Computed values

Q: What does r²SCAN+rVV10 give for the reaction O-Zr(C5H5)(NMe2)2* + O3 → O-Zr(NMe2)2(C5H5O3)* (oxidant's insertion; following O-H* + ZrCp(NMe2)3 → O-Zr(C5H5)(NMe2)2* + HNMe2; the grafted Zr is bonded to one O of the surface) on α-cristobalite SiO$_{2}$(101) with single silanols (one OH per surface Si) at 4.9 per nm² (surface cell area 1.63 nm²)?
A: The TS bond distance C-O, shorter of the two bonds formed in the reaction is 1.68 Å, the TS bond distance C-O, longer of the two bonds formed in the reaction is 2.68 Å and the lower limit of the transition-state imaginary frequency is 247 cm⁻¹.